DFT results

Within r2SCAN+rVV10, the reaction HCl(g) → HCl(surface, split or whole) on rearranged form of hydroxylated tetragonal SrTiO3(001), SrO-ended, with OH that bridge two Sr and lattice OH, after adsorbing 5.0 HCl per nm² (1.21 nm² cell) (remark: not checked against measurements; a rebuilt layer, which a real surface needn't reach) is found to have a mean energy of reaction for building up this coverage from zero of -1.78 eV and an interval-averaged reaction energy (coverage from 3.3/nm² to the current coverage) of -1.41 eV.
The reaction OH(surface) + HBr(g) → Br(surface) + H2O(g) on partially Br-exchanged AlN(10$\bar{1}$0) (2.2 OH per nm² replaced by Br), originally with one OH on each top Al and one H on each top N (lateral cell area of 0.93 nm²) was studied in r2SCAN+rVV10 (remark: not checked against measurements; the starting surface has a lower form), where its mean energy of reaction for building up this coverage from zero equals -0.14 eV and its interval-averaged reaction energy (coverage from 1.1/nm² to the current coverage) equals -0.10 eV.
Within RPBE//r2SCAN+rVV10, the reaction NH2(surface) + HCl(g) → Cl(surface) + NH3(g) on partially Cl-exchanged GaN(10$\bar{1}$0) (4.1 NH$_{2}$ per nm² replaced by Cl), originally with one NH$_{2}$ on each top Ga and one H on each top N (lateral cell area of 0.99 nm²) (remark: not checked against measurements) is found to have a mean energy of reaction for building up this coverage from zero of -1.00 eV and an interval-averaged reaction energy (coverage from 2.0/nm² to the current coverage) of -0.91 eV.
Within RPBE//r2SCAN+rVV10, the reaction HF(g) → HF(surface, split or whole) on fluorine-terminated rutile GeO$_{2}$(110) slab (5.6 on-top and 5.6 bridge-site F per nm²) that has adsorbed 1.9 HF per nm² (lateral cell area of 1.07 nm²) (remark: not checked against measurements; sensitive to the slab's thickness) is found to have a mean energy of reaction for building up this coverage from zero of -0.06 eV and an interval-averaged reaction energy (coverage from 0.9/nm² to the current coverage) of -0.11 eV.
The reaction H(surface) + HCl(g) → Cl(surface) + H2(g) on diamond(100)-(2×1), with one H on each dimer atom, after replacing 7.9 H per nm² by Cl (1.01 nm² cell) was studied in r2SCAN+rVV10 (remark: this method missed its lab check on metals), where its mean energy of reaction for building up this coverage from zero equals 0.73 eV and its interval-averaged reaction energy (coverage from 4.0/nm² to the current coverage) equals 0.84 eV.
Within rev-vdW-DF2//r2SCAN+rVV10, the reaction F(g) → F(surface) on O-precovered W(110) (θ_O = 0.5 ML, 2×1, threefold hollows) after F adsorption to a coverage of 10.6 nm⁻² (lateral cell area of 1.13 nm²) (remark: r2SCAN+rVV10 missed its lab check; a rebuilt layer, which a real surface needn't reach) is found to have a mean energy of reaction for building up this coverage from zero of -4.67 eV.
The reaction 1/2 O2(g) → O(surface) on Si0.5Ge0.5(100)-(2×1), with one Cl on each dimer atom, after adsorbing 6.5 O per nm² (1.23 nm² cell) was studied in r2SCAN+rVV10 (remark: this method missed its lab check on metals; a rebuilt layer, which a real surface needn't reach; one random arrangement of the alloy), where its interval-averaged reaction energy (coverage from 3.3/nm² to the current coverage) equals -4.39 eV.
Within HSE06//r2SCAN+rVV10, the reaction H(surface) + 1/2 Br2(g) → Br(surface) + 1/2 H2(g) on Ge(110):H, one H on each top Ge atom, after substituting Br for 2.2 H per nm² (lateral cell area of 1.36 nm²) (remark: r2SCAN+rVV10 missed its lab check on metals) is found to have a mean energy of reaction for building up this coverage from zero of -1.20 eV.